First-principles data

PBEsol run on wurtzite zinc(II) selenide, Ta on the Zn site, 6.25% Ta doping finished: net spin magnetization integrated over the cell = 2.926 μB, maximum local spin moment = 1.345 μB
r2SCAN run on Ba3NiN2O (space group P4/mmm), Cl substituting for O, 1 in 4 (remark: doubtful: the moment doesn't fit the electron count, so bands are partly filled on this k-mesh) finished: net spin magnetization integrated over the cell = 7.293 μB, maximum local spin moment = 1.015 μB
r2SCAN run on BaThP2O8 (space group C2/c), Ge substituting for P, 1 in 8 finished: net spin magnetization integrated over the cell = 1 μB, maximum local spin moment = 0.595 μB
LDA run on ordered Sn₀.₅Ge₀.₅S₀.₃₇₅Se₀.₆₂₅ (space group Pm), Sb on the Se site (site 4 of 5), 1-in-10 replacement (remark: doubtful) finished: net spin magnetization integrated over the cell = 0.002 μB, maximum local spin moment = 0.000 μB
SOGGA run on Ba₂GeSe₄ (space group P2₁/m), Fe on the Ge site, 1-in-4 replacement finished: net spin magnetization integrated over the cell = 4 μB, maximum local spin moment = 3.013 μB
TASK run on orthorhombic gadolinium orthoaluminate, Cd on the Al site, 25% Cd doping finished: net spin magnetization integrated over the cell = 29 μB, maximum local spin moment = 6.748 μB
HSE06 run on Mn₂Ba₂As₂O (space group C2/m), Cl on the O site, 1-in-4 replacement (remark: doubtful) finished: net spin magnetization integrated over the cell = 0.000 μB, maximum local spin moment = 4.306 μB
r2SCAN run on spinel nickel orthogermanate, Cr on the Ge site, 1-in-4 replacement finished: net spin magnetization integrated over the cell = 18 μB
r²SCAN+rVV10 run on stibioclaudetite (SbAsO3) (space group P21/c), Zn substituting for Sb, 1 in 8 finished: net spin magnetization integrated over the cell = 1 μB, maximum local spin moment = 0.149 μB
HSE06+SOC run on In4AlSb5 (space group I-4), Ti substituting for Al, 1 in 4 finished: net spin magnetization integrated over the cell = 1.004 μB
PBEsol run on RbKPtTe2 (space group Imm2), neutral Rb vacancy, 40-atom cell (remark: doubtful) finished: net spin magnetization integrated over the cell = 0.252 μB, maximum local spin moment = 0.024 μB
SCAN run on Li₂SiTeO₆ (space group R3), Ta on the Te site, 1-in-7 replacement finished: net spin magnetization integrated over the cell = 1 μB, maximum local spin moment = 0.137 μB
r2SCAN run on K2NiPbN6O12 (space group Fm-3), C substituting for N, 1 in 12 finished: net spin magnetization integrated over the cell = 3 μB, maximum local spin moment = 1.514 μB
PBEsol run on Zn2SeTe (space group P3m1), Bi substituting for Te (site 4 of 4), 1 in 12 (remark: doubtful: the moment doesn't fit the electron count, so bands are partly filled on this k-mesh) finished: net spin magnetization integrated over the cell = 0.526 μB, maximum local spin moment = 0.084 μB
r2SCAN run on Na2TlFeO4 (space group P2/m), Sn substituting for Tl, 1 in 4 (remark: doubtful) finished: net spin magnetization integrated over the cell = 0.000 μB, maximum local spin moment = 3.964 μB
PBEsol run on cubic NiGdSb, Hf on the Gd site, 1-in-8 replacement (remark: doubtful: the k-mesh, or the interpolation on it, may be too coarse) finished: net spin magnetization integrated over the cell = 48.89 μB